Computed values

Within r2SCAN+rVV10, cubic KCaCl3 is found to have a V/N of 30 A^3/atom.